We ran MACE-MPA-0 (machine-learned potential) on Ge$_{3}$Si$_{3}$N$_{8}$ [C2] and found that its elastic Debye temperature is 758.1 K.